Computed values

Q: What does hybrid DFT (HSE06) give for F as an interstitial at the interface of Al(001) on Ge(001) (1.55×10¹⁴ per cm²) (remark: another sort of site lies lower; a lone dopant may differ; an idealized interface; the same calculation in r2SCAN failed its lab check)?
A: The partition energy (inside Al less inside Ge) is -0.95 eV and the shift of the electron barrier (doped less clean) is 0.02 eV.

Task: estimate the r²SCAN with hybrid band edges result for amorphous Y0.7Al0.3O1.5 on GaN (remark: a learned potential made the glass; this method failed a lab check: barrier for electrons).
Answer: electron barrier 1.572 eV

Task: estimate the r²SCAN with HSE06 band edges result for NiSi deposited on Si (001), with interfacial As (remark: this method failed its lab check).
Answer: electron barrier 0.40 eV and hole barrier 0.72 eV

Task: estimate the a dielectric-dependent hybrid with spin–orbit coupling result for the β-Al<sub>0.25</sub>In<sub>0.25</sub>Ga<sub>1.5</sub>O<sub>3</sub>/β-Al<sub>0.75</sub>Ga<sub>1.25</sub>O<sub>3</sub> heterojunction on β-Ga<sub>2</sub>O<sub>3</sub>(010).
Answer: electron barrier from the first layer into the second 0.757 eV, calculated first layer's gap 5.016 eV and calculated second layer's gap 5.781 eV

Task: estimate the r²SCAN+rVV10 with HSE06 band edges result for Mo0.5W0.5Te2 on PtSSe.
Answer: electron barrier from the lower sheet into the upper 0.241 eV

Q: What does r²SCAN+rVV10 give for L12 TmIn<sub>3</sub> (100) on top of tetragonal Cr<sub>5</sub>B<sub>3</sub> (112)?
A: The work of separation is 3.20 J/m², the shortest distance across is 2.40 Å and the contact potential is -1.37 eV.

Task: estimate the r²SCAN+rVV10 with HSE06 band edges result for P4mm BaTiO3(100) on P63mc ZnS(10-10) [4H polytype].
Answer: valence offset (film less substrate) 0.41 eV and conduction offset (film less substrate) 0.26 eV

Task: estimate the r²SCAN+rVV10 result for Pnma Ni2Si(001) on Fm-3m ZrO2(110).
Answer: shortest distance across 1.75 Å and interface dipole 1.86 eV

Task: estimate the DFT (r2SCAN) result for Ga segregated at the SiO<sub>2</sub>/Si(111) interface on the Si site, abrupt interface model (incorporated dose: 1.95x10^14 at/cm2) (remark: a nearly equal site gives another shift; an idealized interface; this method failed its lab check).
Answer: segregation energy (from the interior of Si) -0.22 eV

Q: What does DFT (r2SCAN) give for a-ZrO<sub>2</sub> with a largely disordered Ti<sub>3</sub>Cd overlayer, with 7 interfacial O atoms per nm² (remark: a learned potential made the glass; this method failed its lab check)?
A: The effective work function is 3.459 eV.

Q: What does r²SCAN with HSE06 band edges give for C<sub>49</sub>-TiSi<sub>2</sub> deposited on Si (111), with interfacial Sb (remark: this method failed its lab check)?
A: The electron barrier is 0.36 eV and the hole barrier is 0.76 eV.

Q: What does r²SCAN with HSE06 band edges give for ScSi deposited on Si (001), with interfacial O (remark: this method failed its lab check)?
A: The electron barrier is 0.27 eV and the hole barrier is 0.85 eV.

Q: What does r²SCAN with HSE06 band edges give for Er<sub>5</sub>Si<sub>3</sub> deposited on Si (111), with interfacial Li (remark: this method failed its lab check; 4f levels left out)?
A: The electron barrier is 0.17 eV and the hole barrier is 0.95 eV.

Task: estimate the r²SCAN+rVV10 with HSE06 band edges result for P42/mnm CrO2(110) on Fm-3m PbS(100) (remark: this method failed a lab check: a barrier's change between two metals on one substrate).
Answer: hole barrier -0.11 eV

Task: estimate the r²SCAN+rVV10 result for rhombohedral MoS<sub>2</sub> (0001) on top of tetragonal ZnSnAs<sub>2</sub> (110).
Answer: work of separation 0.26 J/m², shortest distance across 3.21 Å and interface dipole 0.13 eV

Task: estimate the r²SCAN with HSE06 band edges result for Co on ZnTe(001) (remark: this method failed a lab check: a barrier's change between two contacts on one III–V crystal; this method failed a lab check: a barrier's change between two nitrides or other such compounds on Si or Ge).
Answer: electron barrier 1.70 eV and hole barrier 0.26 eV